Crystal	Symmetry	Method	Result
Ga<sub>5</sub>Pt<sub>2</sub>Sr	Immm	r2SCAN meta-GGA	minimum Pt–Ga interatomic distance 2.40 angstrom; minimum Sr–Pt interatomic distance 3.36 angstrom
CsCaHgCl5	C2/c	r2SCAN+rVV10	minimum Hg–Cl interatomic distance 2.51 angstrom; minimum Ca–Cl interatomic distance 2.63 angstrom; minimum Cs–Cl interatomic distance 3.37 angstrom
Co<sub>2</sub>IrLa<sub>6</sub>	P-31m	r2SCAN+rVV10	minimum La–Co interatomic distance 2.76 angstrom; minimum La–Ir interatomic distance 2.85 angstrom
Al<sub>3</sub>Au<sub>2</sub>Ca<sub>2</sub>	C2/m	r2SCAN meta-GGA	minimum Au–Al interatomic distance 2.58 angstrom; minimum Ca–Au interatomic distance 3.04 angstrom
C15H5BBr2Cl4F2N2O	P-1	r2SCAN+rVV10	minimum C–H interatomic distance 1.08 angstrom; minimum C–N interatomic distance 1.34 angstrom; minimum C–O interatomic distance 1.35 angstrom; minimum B–F interatomic distance 1.38 angstrom; NN C–C separation 1.38 angstrom; minimum C–Cl interatomic distance 1.68 angstrom
B19 VPt	Pmma	r2SCAN meta-GGA	NN Pt–Pt separation 2.70 angstrom; NN V–V separation 2.70 angstrom
C19H12O2S	P-1	r2SCAN+rVV10	minimum C–H interatomic distance 1.08 angstrom; minimum C–O interatomic distance 1.22 angstrom; NN C–C separation 1.38 angstrom; minimum C–S interatomic distance 1.73 angstrom
RaPuF6	R-3m	r2SCAN meta-GGA	minimum Pu–F interatomic distance 2.16 angstrom; minimum Ra–F interatomic distance 2.68 angstrom